{"compound": "ordered Al0.6Ga0.4Sb0.4As0.6", "space_group": "Cm", "method": "r2SCAN", "ρ_calc [g cm⁻³]": 4.540, "mean nearest-neighbour distance [Å]": 2.496, "cell parameter a [Å]": 13.76, "unit-cell parameter b [Å]": 4.150, "unit-cell edge length c [Å]": 10.15, "cell angle beta (conventional cell) [deg]": 119.6}
{"compound": "Li1 N1 O2", "space_group": "Amm2", "method": "r2SCAN", "ρ_calc [g cm⁻³]": 1.822, "mean nearest-neighbour distance [Å]": 1.455, "cell parameter a [Å]": 2.925, "unit-cell parameter b [Å]": 4.937, "unit-cell edge length c [Å]": 6.683, "average Li-site bond length (10 nearest neighbors) [Å]": 2.578}
{"compound": "Al1 Ru1 Ti1", "space_group": "I4mm", "method": "r2SCAN", "ρ_calc [g cm⁻³]": 6.631, "mean nearest-neighbour distance [Å]": 2.611, "avg. distance from Al to its 14 NNs [Å]": 2.862, "avg. distance from Ti to its 14 NNs [Å]": 2.861}
{"compound": "KNa2As", "space_group": "Fm-3m", "method": "r2SCAN", "ρ_calc [g cm⁻³]": 2.710, "mean nearest-neighbour distance [Å]": 3.169, "cell parameter a [Å]": 7.320, "average As-site bond length (8 nearest neighbors) [Å]": 3.169}
{"compound": "Ag3 Mn3 O4", "space_group": "R-3m", "method": "r2SCAN", "remark": "not the ground state", "ρ_calc [g cm⁻³]": 5.562, "mean nearest-neighbour distance [Å]": 1.980, "cell parameter a [Å]": 6.260, "unit-cell edge length c [Å]": 14.58, "average Mn-site bond length (2 nearest neighbors) [Å]": 1.893}
{"compound": "O6 Pb1 Sc2 Sn1", "space_group": "R-3", "method": "PBEsol", "ρ_calc [g cm⁻³]": 6.051, "mean nearest-neighbour distance [Å]": 2.087, "cell parameter a [Å]": 5.668, "unit-cell edge length c [Å]": 15.15, "average Sc-site bond length (6 nearest neighbors) [Å]": 2.147}
{"compound": "Cu4 Sc1 Y3", "space_group": "P4/mmm", "method": "r2SCAN", "ρ_calc [g cm⁻³]": 5.941, "mean nearest-neighbour distance [Å]": 2.914, "cell parameter a [Å]": 3.406, "unit-cell edge length c [Å]": 13.63, "average Cu-site bond length (14 nearest neighbors) [Å]": 3.148}
{"compound": "N1 W2", "space_group": "Pnnm", "lab value": "N1 W2 (cubic, Fm-3m): density = 17.7 g/cm³", "method": "r2SCAN", "ρ_calc [g cm⁻³]": 17.26, "mean nearest-neighbour distance [Å]": 2.006, "cell parameter a [Å]": 4.844, "unit-cell parameter b [Å]": 5.244, "unit-cell edge length c [Å]": 2.891, "average W-site bond length (3 nearest neighbors) [Å]": 2.116}
{"compound": "ordered VCoSi0.75Ge0.25", "space_group": "P-43m", "method": "HSE06", "ρ_calc [g cm⁻³]": 6.390, "mean nearest-neighbour distance [Å]": 2.317, "cell parameter a [Å]": 5.371, "avg. distance from Ge to its 4 NNs [Å]": 2.352, "avg. distance from Si to its 4 NNs [Å]": 2.317}
{"compound": "Zr2GaN", "space_group": "R-3m", "method": "r2SCAN", "ρ_calc [g cm⁻³]": 6.881, "mean nearest-neighbour distance [Å]": 2.431, "cell parameter a [Å]": 3.262, "unit-cell edge length c [Å]": 20.92, "average Ga-site bond length (12 nearest neighbors) [Å]": 3.084}
{"compound": "Nb1 Ni1 Si1", "space_group": "P-62m", "method": "r2SCAN", "ρ_calc [g cm⁻³]": 7.390, "mean nearest-neighbour distance [Å]": 2.440, "cell parameter a [Å]": 6.172, "unit-cell edge length c [Å]": 3.672, "average Nb-site bond length (15 nearest neighbors) [Å]": 2.865}
{"compound": "Br2 Cl1 Tl1", "space_group": "P1", "method": "r2SCAN+D3(BJ)", "ρ_calc [g cm⁻³]": 5.287, "mean nearest-neighbour distance [Å]": 2.688, "cell parameter a [Å]": 6.659, "unit-cell parameter b [Å]": 6.744, "unit-cell edge length c [Å]": 6.824, "average Tl-site bond length (6 nearest neighbors) [Å]": 2.717}
{"compound": "Zn2Mg3Te5", "space_group": "I-4m2", "method": "r2SCAN", "ρ_calc [g cm⁻³]": 4.415, "mean nearest-neighbour distance [Å]": 2.719, "cell parameter a [Å]": 4.457, "unit-cell edge length c [Å]": 31.88, "average Mg-site bond length (4 nearest neighbors) [Å]": 2.784}
{"compound": "C1 Si1 Ta2", "space_group": "P63/mmc", "method": "PBEsol", "ρ_calc [g cm⁻³]": 12.34, "mean nearest-neighbour distance [Å]": 2.301, "cell parameter a [Å]": 3.186, "unit-cell edge length c [Å]": 12.31, "average Si-site bond length (12 nearest neighbors) [Å]": 2.912}
{"compound": "Ag1 Al6 Cu1 Ni4", "space_group": "C2/m", "method": "r2SCAN", "ρ_calc [g cm⁻³]": 6.230, "mean nearest-neighbour distance [Å]": 2.484, "cell parameter a [Å]": 8.352, "unit-cell parameter b [Å]": 5.810, "unit-cell edge length c [Å]": 6.570, "cell angle beta (conventional cell) [deg]": 108.2}
{"compound": "Al5 In1 Sb6", "space_group": "R3", "method": "r2SCAN", "ρ_calc [g cm⁻³]": 4.463, "mean nearest-neighbour distance [Å]": 2.686, "cell parameter a [Å]": 7.620, "unit-cell edge length c [Å]": 21.76, "average Sb-site bond length (4 nearest neighbors) [Å]": 2.704}
{"compound": "Ag1 Mg4 Pd1", "space_group": "P4/mmm", "method": "r2SCAN", "ρ_calc [g cm⁻³]": 4.628, "mean nearest-neighbour distance [Å]": 2.787}
{"compound": "VS2", "space_group": "P63/mmc", "method": "r2SCAN+D3(BJ)", "ρ_calc [g cm⁻³]": 3.694, "mean nearest-neighbour distance [Å]": 2.350, "cell parameter a [Å]": 3.195, "unit-cell edge length c [Å]": 23.41, "average V-site bond length (6 nearest neighbors) [Å]": 2.350}
{"compound": "SrTe", "space_group": "R3m", "lab value": "SrTe (rock-salt, Fm-3m): density = 4.83 g/cm³", "method": "HSE06", "ρ_calc [g cm⁻³]": 4.713, "mean nearest-neighbour distance [Å]": 3.345, "cell parameter a [Å]": 4.643, "unit-cell edge length c [Å]": 24.37, "average Te-site bond length (6 nearest neighbors) [Å]": 3.363}
{"compound": "Ge2 Li3 Rh6 Si1", "space_group": "Immm", "method": "r2SCAN", "ρ_calc [g cm⁻³]": 9.108, "mean nearest-neighbour distance [Å]": 2.503, "cell parameter a [Å]": 4.116, "unit-cell parameter b [Å]": 5.823, "unit-cell edge length c [Å]": 12.35, "avg. distance from Ge to its 8 NNs [Å]": 2.534}
{"compound": "chalcopyrite CuInS2", "space_group": "I-42d", "lab value": "density = 4.75 g/cm³ (chalcopyrite), a = 5.52, c = 11.06 Å (chalcopyrite)", "method": "HSE06", "ρ_calc [g cm⁻³]": 4.673, "mean nearest-neighbour distance [Å]": 2.378, "cell parameter a [Å]": 5.551, "unit-cell edge length c [Å]": 11.19, "avg. distance from In to its 4 NNs [Å]": 2.478}
{"compound": "MnFe2Pt3", "space_group": "P4/mmm", "method": "PBEsol", "remark": "not the ground state", "ρ_calc [g cm⁻³]": 14.91, "mean nearest-neighbour distance [Å]": 2.610, "cell parameter a [Å]": 3.188, "unit-cell edge length c [Å]": 8.240, "average Pt-site bond length (first coordination sphere) [Å]": 2.776}
{"compound": "ordered Na0.5Li1.5SrO2", "space_group": "Cm", "method": "PBEsol", "ρ_calc [g cm⁻³]": 3.679, "mean nearest-neighbour distance [Å]": 2.101, "cell parameter a [Å]": 12.94, "unit-cell parameter b [Å]": 3.501, "unit-cell edge length c [Å]": 6.321, "cell angle beta (conventional cell) [deg]": 116.8}
{"compound": "Cs4NaLi3Se4", "space_group": "I-42m", "method": "r2SCAN", "ρ_calc [g cm⁻³]": 4.063, "mean nearest-neighbour distance [Å]": 3.010, "cell parameter a [Å]": 6.764, "unit-cell edge length c [Å]": 15.92, "avg. distance from Na to its 4 NNs [Å]": 2.846, "avg. distance from Li to its 4 NNs [Å]": 2.734}